Computed values

FeCo2Sn in P4/mmm | r2SCAN meta-GGA | mean atomic volume: 13.3 Å³/atom
TiV4Mo in Cmmm | DFT (PBEsol) | mean atomic volume: 13.8 Å³/atom
Sc3Ti3P2As3Sb in Cm, on the lattice of Y3Sc3P2As3Sb | HSE06 hybrid DFT | N(E) within ~0.4 eV of EF: 0.386 states/eV per atom
ZrCr2Pd9 in P4/mmm | TASK | magnetic moment: 0.58 μB per atom